First-principles data

DFT-PBE run on MnIr2NiAl4 (Cmmm) finished: DOS near E_F (about ±0.4 eV) = 0.436 states/eV per atom, spin polarization near E_F = -34.18 %, largest atomic spin magnetic moment = 1.186 Bohr magnetons
DFT-PBEsol run on As3Ga2In (#44), at 1 GPa finished: lattice parameter along the a axis = 4.076 Å, unit-cell parameter b = 12.23 Å, unit cell dimension c = 5.777 Å, ρ_calc = 5.522 g/cm3, mean NN distance = 2.464 Å
revPBE+D3(BJ) run on CuO2Sn (#99) finished: DOS near E_F (about ±0.2 eV) = 0.363 states/eV per atom, Fermi-surface average of v_F = 3.780 10⁵ m/s
WC run on AlCMn2Sc (#123), FM finished: magnetization M = 0.48 μB per atom